DFT results

GaCuPdLa(11-20) slab (space group No. 160), 8.7 Å film / r²SCAN / D(E) averaged from about 0.2 eV below to about 0.2 eV above EF: 0.710 states/eV per atom
Al3InP3As (space group No. 5), neutral P-on-As antisite defect, 48-atom cell / AK13 / computed largest eigenvalue gap in the neighborhood of the Fermi level: 2.241 eV / computed electronic gap between occupied and empty levels: 2.241 eV
Ta3NbW8 (space group P3m1), Mn substituting for Ta (next to 3 Nb and 5 W), 1 in 12 / PBEsol / D(E) averaged from about 0.4 eV below to about 0.4 eV above EF: 0.473 states/eV per atom
SnGa2Au2Sr (space group No. 164) / PET-OMat-S (machine-learned potential) / volume: 23.1 A^3/atom
W3V2Nb3 (space group No. 65) / HISS / D(E) averaged from about 0.4 eV below to about 0.4 eV above EF: 0.791 states/eV per atom / enthalpy of mixing ΔH_mix from the Cmmm end members V5W3 and Nb5W3: 32.09 meV atom⁻¹
NaRb5O2Te (space group No. 123), As replacing Te, 1 in 4 / HSE06 / computed largest eigenvalue gap in the neighborhood of the Fermi level: 1.187 eV / computed electronic gap between occupied and empty levels: 1.187 eV / total spin moment per cell: 1 μB / highest spin moment of any atom: 0.336 μB
Ba2SrZn3O6 (space group C2) / mBJ / computed bandgap: 4.09 eV
Fe4TaSc (space group No. 216), neutral N interstitial, 24-atom cell, from the pure elements / PBEsol / defect formation energy: -0.60 eV
Bi4Se3O4 (space group No. 38) / AM05 / computed largest eigenvalue gap in the neighborhood of the Fermi level: 0.480 eV / computed electronic gap between occupied and empty levels: 0.480 eV
CuNa2As (space group No. 63), neutral Cu-site vacancy, 32-atom cell / LDA (remark: doubtful) / total spin moment per cell: 0.193 μB / highest spin moment of any atom: 0.058 μB
silver orthoarsenate (Ag3AsO4) (space group No. 2), neutral O-site vacancy (site 2 of 4), 32-atom cell, from the pure elements / HSE06 (remark: doubtful: it includes the strain energy of another functional's geometry) / defect formation energy: 1.70 eV
RuCs2Cl5Br (space group No. 107), neutral Br-site vacancy, 36-atom cell, from the pure elements / PBEsol / defect formation energy: 1.47 eV
SrFe2P4 (space group I4/mmm), Cu substituting for Fe, 1 in 8 / OFR2 (remark: doubtful: the average over energy may be far from the value at the Fermi level itself, and can even change the other way) / D(E) averaged from about 0.4 eV below to about 0.4 eV above EF: 0.565 states/eV per atom
PtCr(101) slab (space group No. 123), 8.7 Å film / PBEsol (remark: not the ground state; doubtful: the cells may be in different spin or electronic states, so their differences needn't come from the stated change) / work function Φ: 5.21 eV
TlCaTeI, Se replacing I in a sheet, 1 in 9 / LDA (remark: doubtful) / ionization potential: 6.23 eV
W2VCN2(11-20) slab (space group No. 187), 4.3 Å film / PBEsol+DMFT / largest persistent d-electron local moment in the paramagnet: 0.451 μB / maximum instantaneous local moment of a d shell: 1.814 μB / m*/m_band: 1.192